GGA-PBEsol run on ordered Rb1.5K0.5S [P-4m2] finished: θD from elastic constants = 174.4 K
HSE12s run on O1 Ti2 [Pnnm] finished: mean atomic volume = 11.8 Å3/atom